## V_O near the a-HfO2/a-InGaZnO4 interface, interface 1, depth 2.7 Å into a-InGaZnO4, CN(Ga) = 1, CN(In) = 1, CN(Zn) = 1, Fermi energy at the a-InGaZnO4 VBM, molecular O2 as reference
r²SCAN results
remark: one site in one model; not checked against measurements
formation energy for a defect charge of +1: 1.65 eV
formation energy for a defect charge of 0: 3.24 eV

## wurtzite AlN with Mg on 25% of the cation sites and Ta on 12.5% of the cation sites, stress-free, one quasi-random Al30Mg12Ta6N48 cell, uniform polarization reversal through the layered hexagonal structure
r²SCAN results
remark: the same calculation in r2SCAN+rVV10 missed its lab check; real films switch at far lower fields
Ec,int from the path's maximum slope, forward direction: 14.4 MV/cm
intrinsic Ec from the steepest slope of the path (backward): 13.1 MV/cm

## amorphous Si2N2O surface terminated with 1.7 NH2, 3.4 OH and 3.4 NH groups per nm², reaction O-H* + SiHCl3 → O-SiHCl2* + HCl, surface cell area 1.18 nm², p = 10 Pa
transition-state theory on r²SCAN+rVV10 results
remark: this method missed its lab check on sticking probabilities; its edge-sharing tetrahedra may be unusually reactive; one patch of a glass that a learned potential made; the slab has a lower form
log10 γ (γ = reaction probability per collision) at 250 °C: -3.7

## reaction EtCpH* → (EtCp)* + H* on Si-terminated IrSi(011) (axes b < a < c), EtCpH: 1-ethylcyclopentadiene
rev-vdW-DF2 results
C-H bond length in the transition state (breaking bond): 1.30 angstrom
transition-state imaginary-mode wavenumber with immobile slab atoms, sign dropped: 469 cm-1
net Bader charge on the adsorbate in the activated complex: -0.84 e
zero-point energy correction to the forward activation energy: -0.16 eV

## gaseous WF
r²SCAN-D4//PBE0-D3(BJ) results
energy of the quartet relative to the sextet: 56.4 kJ/mol

## amorphous SiO2 surface bearing 4.1 OH groups per nm², reaction O-H* + Mo(C6H6)2 → O-Mo(C6H6)(C6H6·H)* at a full inhibitor layer of bis(dimethylamino)dimethylsilane (bound by SiMe2(NMe2)2 + H* → SiC4H12N* + C2H7N; 2.1 per nm²), less one molecule per cell,, 1.45 nm² surface unit cell
HSE06-D3(BJ)//r²SCAN+rVV10 results
remark: not checked against measurements; a spectator ligand has slipped on or left its metal; a structure isn't fully relaxed; one patch of a glass that a learned potential made; the reference layer relaxed to a lower form; the slab has a lower form
TS energy relative to separated reactants: 1.37 eV
ΔE‡ shift of the TS level by the inhibitor (inhibited − uninhibited, best site on each): 1.22 eV

## pseudomorphic V on bare cubic TaN(100), 2 monolayers
r²SCAN+rVV10 results
remark: a soft, vacancy-free slab, unlike the real crystal; the slab's layers can slide, which moves energies by 0.2 eV
work function Φ: 3.77 eV
d_min(first layer–N_sub): 2.05 angstrom
atoms-in-molecules (AIM) charge per atom of the first layer: 0.27 e
abs(μ_spin) per atom (Hirshfeld, top layer): 1.09 μB
surface-layer d-band centre with respect to the Fermi level: 0.73 eV

## amorphous SiBCN (hydrogen content 8 at.%, cell composition Si28B24N54C8H10), reaction B-N + H2O → B-OH + H-N of one molecule with one B-N bond, at one 1.44 Å bond picked for a low product, with the attacked B bonded to 2 N and 1 C, and the leaving N to 1 H and 2 B at angles of 104° and 114° to the bond
transition-state theory on r²SCAN+rVV10 results
remark: not checked against measurements; the glass is a bond-switching model; no tunnelling or back reaction
common logarithm of the preexponential factor A in s⁻¹ (T = 25 °C, zero-point contribution included): 14.1
common logarithm of the preexponential factor A in s⁻¹ (T = 400 °C, zero-point contribution included): 13.2
common logarithm of the preexponential factor A in s⁻¹ (T = 900 °C, zero-point contribution included): 13.0